DFT results

OH-terminated α-cristobalite SiO₂(101) with 4.9 single Si-OH groups per nm², band of the Si-O stretch of OH bonded to Hf and Si (mixed with the torsion of OH bonded to Si; 2 modes per cell) at the reacting site before the step Hf-O-H* + InMe3 → Hf-O-InMe2* + CH4 (earlier: HfCl4 binds at O-H and loses Cl as HCl, then H2O replaces the grafted group's Cl with OH, releasing HCl (three times)), 1.6 nm² cell | rev-vdW-DF2 (remark: such values missed their lab check in r2SCAN+rVV10) | harmonic band position averaged over modes with intensities as weights 821 cm-1